## TiSi2(001) (C54, bare) vs. SiO2 (amorphous, 4.1 OH/nm²), initial uptake of tricarbonyl(trimethylenemethane)ruthenium with no inhibitor, precursor at 10 Pa
transition-state theory on rev-vdW-DF2//r2SCAN+rVV10 (no better than guessing on published processes) results
remark: this method missed its lab check on sticking probabilities; first steps on ideal surfaces, not a film's selectivity; one patch of a glass that a learned potential made; the limits are for a further step that takes 1 s or no time; the reference surface relaxed to a lower form; the slab has a lower form; this approach missed its lab check on selectivity; uptake on TiSi2(001) may be too high
lower limit of lg(r_TiSi2(001)/r_SiO2) at 250 °C: 7.9
lower limit of lg(r_TiSi2(001)/r_SiO2) at 350 °C: 7.5
upper limit of lg(R_TiSi2(001)/R_SiO2) at T = 250 °C: 10.3
upper limit of lg(R_TiSi2(001)/R_SiO2) at T = 350 °C: 11.6